Calculated properties

Calculations on Mo4ZrMgK2O16 [C2/m, no. 12] with r2SCAN meta-GGA yield a quadrupole coupling size (Mg) of 3.09 MHz, a highest NQR line (Mg) of 0.928 MHz, a field gradient Vzz (Zr) of -4.79 ×10²¹ V/m², a field gradient's asymmetry (Zr) of 0.91, a quadrupole coupling size (Zr) of 20.4 MHz and a highest NQR line (Zr) of 5.47 MHz.
With r2SCAN meta-GGA, we obtain for Nb5VMn4 intermetallic [P4/mmm, no. 123] a states at the Fermi level per eV per atom of its element (Nb 4d) of 0.27, a states at the Fermi level per eV per atom of its element (V 3d) of 1.00 and a states at the Fermi level per eV per atom of its element (Mn 3d) of 0.38.
With r2SCAN meta-GGA, we obtain for Ti5Si2As [I4/mcm, no. 140] a mean Bader basin volume (Ti) of 11.8 Å³, a mean Bader basin volume (Si) of 20.0 Å³ and a mean Bader basin volume (As) of 23.8 Å³.
With r2SCAN+rVV10, we obtain for the yttrium scandium antimonide Y3Sc2Sb3 [P6_3/mcm, no. 193] a field gradient Vzz (Sb) of -6.97 ×10²¹ V/m², a field gradient's asymmetry (Sb) of 0.93, a quadrupole coupling size (Sb) of 91.5 MHz and a highest NQR line (Sb) of 24.5 MHz.
Calculations on the silver copper gallium fluoride Ag2CuGaF6 [P2_1/c, no. 14] with r2SCAN meta-GGA yield a mean Bader charge (Ag) of 0.77 e, a mean Bader charge (Cu) of 0.94 e, a mean Bader charge (Ga) of 2.16 e and a mean Bader charge (F) of -0.78 e.
With r2SCAN+rVV10, we obtain for C6H9N7O3 [P-1, no. 2] a mean electron mass of 11.00 electron masses.
With r2SCAN meta-GGA, we obtain for Ba2NF [R-3m, no. 166] a shear modulus of 25.1 GPa, a Young's modulus of 65.0 GPa, a Poisson ratio of 0.29, a density of 5.57 g/cm³, a hydrostatic bulk modulus of 51.8 GPa and a universal anisotropy index of 0.23.
Calculations on NiPt12Cu6 intermetallic [R-3, no. 148] with r2SCAN meta-GGA yield a states at the Fermi level per eV per atom of its element (Ni 3d) of 1.91, a states at the Fermi level per eV per atom of its element (Pt 5d) of 0.79 and a states at the Fermi level per eV per atom of its element (Cu 3d) of 0.23.
With r2SCAN+rVV10, we obtain for Al2HgTe3S [P1, no. 1] a mean electron mass of 0.24 electron masses.
With r2SCAN+rVV10, we obtain for the cesium zinc phosphide Cs4ZnP2 [R-3m, no. 166] a hole mass (in the ab plane) of 1.6 m_e and a hole mass (along c) of 1.4 m_e.
With r2SCAN meta-GGA, we obtain for the terbium gold silicide TbAu2Si2 [I4/mmm, no. 139] a volume of 18.4 Å³ per atom.
Calculations on ordered AlSb0.75As0.25 [P-43m, no. 215] with r2SCAN+rVV10 yield a bulk over shear modulus of 1.77, a longitudinal sound speed of 5.09 km/s, a transverse sound speed of 2.89 km/s, a mean sound speed of 3.22 km/s, a Debye temperature of 317 K and a minimum lattice thermal conductivity of 0.66 W/(m K).
Calculations on ScTiAg4 [P4/mmm] with r2SCAN meta-GGA yield a field gradient Vzz (Sc) of 1.04 ×10²¹ V/m², a field gradient's asymmetry (Sc) of 0.00, a quadrupole coupling size (Sc) of 5.54 MHz, a highest NQR line (Sc) of 1.19 MHz, a field gradient Vzz (Ti) of 2.12 ×10²¹ V/m² and a field gradient's asymmetry (Ti) of 0.00.
With r2SCAN meta-GGA, we obtain for 151Eu Mössbauer spectroscopy of cubic perovskite EuLiH3 an isomer shift against EuF3 (Eu) of -11.8 mm/s and a quadrupole coupling (Eu) of 0.00 mm/s.
Calculations on α-GeSe with r2SCAN+rVV10 yield an electron mass within layers of 1.2 m_e, an electron density of states mass of 0.66 m_e, an effective density of conduction states at 300 K of 1.3e+19 per cm³, a distance to the next conduction band of 1.28 eV, a hole mass of 1.0 m_e and a hole mass within layers of 1.3 m_e.
With r2SCAN+rVV10, we obtain for the barium lanthanum aluminum telluride BaLaAlTe4 [P2_1/m, no. 11] a nearest neighbours (Al–Te) of 2.58 Å, a nearest neighbours (La–Te) of 3.23 Å and a nearest neighbours (Ba–Te) of 3.40 Å.
Calculations on the magnesium scandium molybdenum oxide Mg2ScMoO6 [P1, no. 1] with r2SCAN+U yield a net moment of 0.00 μB per atom.
With r2SCAN meta-GGA, we obtain for Nb6Cr7 intermetallic [R-3m, no. 166] a nearest neighbours (Cr–Cr) of 2.44 Å and a nearest neighbours (Nb–Nb) of 2.59 Å.
Calculations on CrSbSe [P2_13, no. 198] with r2SCAN meta-GGA yield a field gradient Vzz (Cr) of -0.139 ×10²¹ V/m², a field gradient's asymmetry (Cr) of 0.00, a quadrupole coupling size (Cr) of 0.503 MHz, a highest NQR line (Cr) of 0.251 MHz, a field gradient Vzz (Sb) of 55.1 ×10²¹ V/m² and a field gradient's asymmetry (Sb) of 0.00.
Calculations on YPtSn2 intermetallic [P4/nmm, no. 129] with r2SCAN meta-GGA yield a mean Bader basin volume (Y) of 16.5 Å³, a mean Bader basin volume (Pt) of 27.4 Å³ and a mean Bader basin volume (Sn) of 24.9 Å³.
With r2SCAN meta-GGA, we obtain for HfTaMnRu intermetallic [P4mm, no. 99] an interband ε2 (3 eV) of 28 and an interband ε2 (5 eV) of 14.
Calculations on LaPoI [Pmmn, no. 59] with r2SCAN shifted to the HSE06 gap with spin–orbit coupling yield a calculated onset above band gap of 0.39 eV, an onset of direct absorption at 10 per μm of 2.16 eV, a direct absorption at 589 nm of 5.9 per μm and an efficiency of an ideal solar cell 0.5 μm thick by direct absorption of 18.4 %.
Calculations on ordered Hf0.5Zr1.5Pt [P4mm, no. 99] with r2SCAN meta-GGA yield a unscreened plasma energy of free electrons of 4.95 eV, a least unscreened plasma energy over polarisations of 4.48 eV, a lowest plasmon of 12.77 eV, a plasmonic quality −ε1/ε2 at 633 nm of 0.14, a sunlight absorbed by an opaque piece of 38 % and a daylight through a 10 nm film of 19 %.
With r2SCAN+rVV10, we obtain for C12H11N5O [P2_1, no. 4] an elastic constant (C44) of 4.4 GPa, an elastic constant (C55) of 7.4 GPa, an elastic constant (C66) of 5.4 GPa, an elastic constant (C15) of 7.2 GPa, an elastic constant (C25) of 2.5 GPa and an elastic constant (C35) of 1.6 GPa.